First-principles data

* ZrNH (P-62m): derived from the RPA on a second structure type (on r2SCAN's orbitals) absolute RPA energy difference from the ZrBeSi-type form 112 meV per atom